Compound  Symmetry  System  Method  Remark  Result
tetragonal Co5TaTi4(101) surface  P4/mmm  film thickness 11.4 Å  PET-OMat-S (machine-learned potential)  -  surface energy γ 2.23 J/m²
orthorhombic Zn2NiSc3(010) surface  Cmmm  film thickness 13.7 Å  HISS  doubtful  density of states N(E) averaged over approximately E_F ± 0.2 eV 0.425 states/eV per atom
tetragonal Pd2V3  I4/mmm  O(i)^{0}, 25-atom cell, chemical potentials of the pure elements  HSE06  doubtful: it includes the strain energy of another functional's geometry  formation energy -0.20 eV
trigonal BiNiTe(11-20) surface  P3m1  film thickness 16.0 Å  PBEsol  -  calculated band gap 0.00 eV
tetragonal Sn5Pt5Nb4  I-4  Nb(Sn)^{0} (4-fold site), 28-atom cell, chemical potentials of the pure elements  MACE-MPA-0 (machine-learned potential)  -  formation energy 2.56 eV
tetragonal HgBeGeSe4  I-4  -  r2SCAN  -  calculated widest band gap in the vicinity of the Fermi level 1.242 eV; calculated E_LUMO − E_HOMO 1.242 eV
monoclinic ZnCa5O6  C2/m  Bi(Ca) (site 3 of 3), site fraction 1/20  HSE06  doubtful: it includes the strain energy of another functional's geometry  substitution energy E_sub 7.15 eV
tetragonal Al2Co2Ir2MnTi  P-4m2  Ti(Al)^{0} (site 2 of 2), calculated in a cell of 32 atoms  PBEsol+DMFT  -  largest long-lived d-shell local moment in the paramagnetic state 3.550 μB; instantaneous d-shell moment (maximum over sites) 3.715 μB